* K2Li8TaNbO10 (space group P1, no. 1), +1.6% (010) biaxial strain: DFT-LDA lattice constant a 5.788 Å, lattice constant b 5.776 Å, lattice constant c 8.139 Å, density 4.077 g/cm³, mean distance to the nearest neighbour 1.961 Å, shortest distance from Ta to its first shell of neighbours 1.878 Å
* Mg2AuAg (space group Fm-3m, no. 225), +1.5% (111) biaxial strain: DFT-LDA lattice constant a 6.484 Å, density 8.617 g/cm³, mean distance to the nearest neighbour 2.762 Å, shortest distance from Mg to its first shell of neighbours 2.762 Å, longest distance from Mg to its first shell of neighbours 2.823 Å, strain normal to the (111) plane -0.930 %
* Pr2Fe12P7 (space group P-6): DFT (PBE) lattice constant a 9.049 Å, lattice constant c 3.696 Å
* cinnabar-type CdTe (space group P3121), -1.5% biaxial strain in the (0001) plane: DFT (PBE) lattice constant a 4.530 Å, lattice constant c 10.61 Å, density 6.338 g/cm³, mean distance to the nearest neighbour 2.870 Å, shortest distance from Te to its first shell of neighbours 2.870 Å, longest distance from Te to its first shell of neighbours 2.879 Å; vs experimental value: unstrained CdTe (F-43m): density 5.86 g/cm³ (300 K)
* BiMnNi2O6 (space group R3, no. 146): PBE+U lattice constant a 5.260 Å, lattice constant c 14.17 Å
* Mg3Zn4S2Se5 (space group R3m, no. 160): DFT (PBE) lattice constant a 4.067 Å, lattice constant c 70.09 Å, density 3.936 g/cm³, mean distance to the nearest neighbour 2.468 Å
* Ba2YTaO6 (space group P4/mmm, no. 123): DFT (PBEsol) lattice constant a 5.959 Å, lattice constant c 4.212 Å, density 7.109 g/cm³, mean distance to the nearest neighbour 2.210 Å, shortest distance from Y to its first shell of neighbours 2.106 Å, longest distance from Y to its first shell of neighbours 2.250 Å
* Ge5Si3 (space group P3m1, no. 156), ε_[11-20] = -2.4%, uniaxial: DFT (PBEsol) lattice constant a 3.942 Å, lattice constant c 12.98 Å, density 4.324 g/cm³, mean distance to the nearest neighbour 2.390 Å, shortest distance from Ge to its first shell of neighbours 2.392 Å, longest distance from Ge to its first shell of neighbours 2.468 Å
* V3CrO8 (space group Cmmm, no. 65), +1% (001) biaxial strain: DFT (PBEsol) lattice constant a 6.433 Å, lattice constant b 6.458 Å, lattice constant c 5.588 Å, density 4.761 g/cm³, mean distance to the nearest neighbour 1.888 Å, shortest distance from Cr to its first shell of neighbours 1.926 Å
* InGaAl8As10 (space group Cm, no. 8), -2% (100) biaxial strain: DFT (PBE) lattice constant a 21.44 Å, lattice constant b 4.012 Å, lattice constant c 11.30 Å, density 4.070 g/cm³, mean distance to the nearest neighbour 2.463 Å, shortest distance from As to its first shell of neighbours 2.446 Å
* HfWO5 (space group Pm, no. 6), ε_[100] = +1.5%, uniaxial: DFT (PBE) lattice constant a 3.973 Å, lattice constant b 3.821 Å, lattice constant c 6.615 Å, density 7.423 g/cm³, mean distance to the nearest neighbour 1.903 Å, shortest distance from Hf to its first shell of neighbours 1.971 Å
* Ba2TiSnO6 (space group P4/mmm, no. 123), under an applied pressure of 6 GPa: DFT (PBE) lattice constant a 4.055 Å, lattice constant c 8.073 Å, density 6.721 g/cm³, mean distance to the nearest neighbour 2.160 Å, shortest distance from Sn to its first shell of neighbours 2.027 Å, longest distance from Sn to its first shell of neighbours 2.094 Å